Simulation summary

1. Ti3Ru4Ni2Al3 [P-3m1], P-3m1 order with 33% unlike pairs: PBEsol+SOC (remark: doubtful: it includes the strain energy of another functional's geometry) energy relative to the P-3m1 order with 67% unlike pairs -2.477 meV/atom